compound	symmetry	functional	net moment [μB/atom]
Sc2CuAl3	R-3m, rhombohedral	DFT-PBEsol	0.00